DFT results

Within DFT (PBEsol), GaN in the flat-layer P6_3/mmc-type hexagonal structure (planarity imposed), 16.7% of cation sites occupied by La (clamped to the wurtzite phase's (0001) plane at +1% biaxial strain, one quasi-random Ga40La8N48 cell) (remark: not checked against measurements) is found to have a cell parameter a of 3.349 angstrom and a cell parameter c of 5.307 angstrom.

Ni on Se's site in free-standing monolayer 2H-MoSe2 was studied in r²SCAN+rVV10 + SOC (remark: such values missed their lab check), where its (−2/−1) double acceptor level above the valence band equals 2.18 eV, its (−2/−1) double acceptor level below the conduction band equals -0.72 eV and its vacuum-referenced (-1/-2) charge transition level equals -3.30 eV.

the third transition state in the aqueous cleavage of the Si-N bond of SiH(NH2)2-NHSiH3 (a cluster model of hydrogen-rich nitride or polysilazane) by HF (3 further explicit waters, etchant at 1 mol/L, associative path; at this point: Si-O forms and H transfer) was studied in ωB97M-V/SMD//B3LYP-D4, where its Si–N(leaving group) Wiberg bond index equals 0.76, its IAO net charge q(Si) of the central atom equals 1.57 e, its q<sub>IAO</sub>(leaving N) equals -1.20 e and its Wiberg index for the partially formed Si-O bond equals 0.07.

the gas-phase reaction TiCl(NH2)3 → Ti(NH2)3 + Cl was studied in r²SCAN-D4//PBE0-D3(BJ), where its bond dissociation enthalpy, ΔH_298 equals 461.9 kJ/mol.